compound	space group	method	result
Sr2ZnZrSe5	Cmc21	r2SCAN+rVV10	⟨q_Bader⟩(Sr) 1.52 e; ⟨q_Bader⟩(Zn) 0.77 e; ⟨q_Bader⟩(Zr) 2.07 e; ⟨q_Bader⟩(Se) -1.18 e
Ba3Ag3Sn	C2/m	r2SCAN	DOS at EF 0.50 per eV per atom
Ca₂Zn₁₂Ga₅	R-3m	r2SCAN	formation energy -0.17 eV/atom
MgPdPtAg	Pmmm	r2SCAN	second-order elastic constant C11 180 GPa; second-order elastic constant C12 131 GPa; second-order elastic constant C13 125 GPa; second-order elastic constant C22 184 GPa; second-order elastic constant C23 107 GPa; second-order elastic constant C33 188 GPa